First-principles data

r²SCAN predicts that rhombohedral FeIn<sub>2</sub>SnO<sub>6</sub> (iron indium tin oxide) [No. 148] (spins ferromagnetic) has a spin polarization near the Fermi level of -89.28 % and a maximum site-projected spin moment of 3.729 Bohr magnetons. r²SCAN gives monoclinic Ca<sub>2</sub>ScMoO<sub>6</sub> (calcium scandium molybdenum oxide) [No. 12] (remark: doubtful) a spin polarization near the Fermi level of 99.71 % and a maximum site-projected spin moment of 0.834 Bohr magnetons. r²SCAN gives tetragonal Y<sub>2</sub>TiIrSi<sub>2</sub> (yttrium titanium iridium silicide) [No. 115] a spin polarization near the Fermi level of 35.69 % and a maximum site-projected spin moment of 0.371 Bohr magnetons. TM predicts that trigonal Ti-Ru-Ni-Al compound Ti<sub>3</sub>Ru<sub>4</sub>Ni<sub>2</sub>Al<sub>3</sub> [No. 164] has a spin polarization near the Fermi level of 9.77 % and a maximum site-projected spin moment of 0.339 Bohr magnetons. rev-vdW-DF2 gives trigonal Ta<sub>2</sub>WVTe<sub>8</sub> (tantalum tungsten vanadium telluride) [No. 156] a spin polarization near the Fermi level of -5.54 % and a maximum site-projected spin moment of 0.892 Bohr magnetons. r²SCAN gives FeGe2 [I4/mcm] (+3% uniaxial strain along [100]) a spin polarization near the Fermi level of -0.83 %, a maximum site-projected spin moment of 2.120 Bohr magnetons, a strain energy of 8.478 meV per atom and a tension-positive uniaxial stress of 6.491 GPa. In the lab, unstrained FeGe2 (I4/mcm) shows an ordered moment of 1 μB (for Fe, 4.2 K, approximate). r2SCAN+D3(BJ) predicts that trigonal PtSn<sub>2</sub>V<sub>2</sub>S<sub>10</sub> (platinum tin vanadium sulfide) [No. 164] has a spin polarization near the Fermi level of 81.52 % and a maximum site-projected spin moment of 1.285 Bohr magnetons. TPSS predicts that tetragonal CaCrO<sub>2</sub> (calcium chromium oxide) [No. 123] (remark: not the ground state; doubtful) has a spin polarization near the Fermi level of 73.59 %. r²SCAN gives hexagonal UNiSb (uranium nickel antimonide) [No. 194] a spin polarization near the Fermi level of 35.53 % and a maximum site-projected spin moment of 2.390 Bohr magnetons. PBEsol predicts that orthorhombic Co-Au compound CoAu<sub>5</sub> [No. 65] (on the lattice of CoPt5) has a spin polarization near the Fermi level of -67.46 %, a maximum site-projected spin moment of 1.441 Bohr magnetons, a magnetocrystalline anisotropy energy (positive for an easy axis) of -0.132 meV per atom, a magneto-crystalline anisotropy energy (MAE) per volume (positive values favour an easy axis) of -1.472 MJ/m³ and an atomic orbital magnetic moment (most magnetic element) of 0.038 Bohr magnetons. OFR2 gives cubic Cr-Pt compound CrPt<sub>7</sub> [No. 225] (remark: doubtful) a spin polarization near the Fermi level of 31.59 %. PBEsol gives monoclinic Mn<sub>3</sub>AlTe<sub>6</sub> (manganese aluminum telluride) [No. 6] (at 1.5 GPa) (remark: doubtful) a spin polarization near the Fermi level of 0.97 %. PBEsol gives Ce2CuRuSi2 [P-4m2] (-1.5% biaxial strain in the (001) plane) a spin polarization near the Fermi level of 37.66 %, a maximum site-projected spin moment of 0.405 Bohr magnetons, a strain energy of 2.665 meV per atom and an average in-plane normal stress (+ tensile, − compressive) of -1.600 GPa. r²SCAN predicts that hexagonal Mn<sub>4</sub>AuC<sub>2</sub>As [No. 187] has a spin polarization near the Fermi level of -12.94 %, a G<sub>H</sub> of 73.62 GPa, a Young's modulus E in the Hill approximation of 187.7 GPa, a stiffness matrix element C11 of 258.7 GPa, a stiffness matrix element C12 of 116.4 GPa and a stiffness matrix element C13 of 84.21 GPa. PBEsol gives rhombohedral RbPrSe<sub>2</sub> (rubidium praseodymium selenide) [No. 166] (+0.8% biaxial strain in the (10-10) plane) a spin polarization near the Fermi level of 100 %, a maximum site-projected spin moment of 1.946 Bohr magnetons and an average in-plane normal stress (+ tensile, − compressive) of 0.468 GPa. PBEsol predicts that Nd2Co2Al [Immm] (remark: doubtful) has a spin polarization near the Fermi level of 75.74 % and a maximum site-projected spin moment of 3.034 Bohr magnetons.